Calculated properties

Crystal, Case, Theory, Remark, Bader charge of Ta (ground state) [e], "Bader charge of Ta (with the core hole, counting its charge) [e]", Range of the initial-state Ta 4f7/2 shifts over the like atoms (highest less lowest) [eV]
"bare θ-TaN(0001), ending in Ta", "surface Ta atom (bonded to 3 N and H, and to C and Si of the adsorbate; level with the adsorbate-free surface's top heavy atom; one of 2 alike) beside reacted SiMe3Cl (split into C2H6Si (on Ta), CH3 (on Ta) and Cl (on Ta)), surface coverage 1.12 nm⁻²", r2SCAN on r2SCAN+rVV10 geometries, "the surface is metastable, as it has a lower form; other products may be lower", 1.08, 0.46, 0.14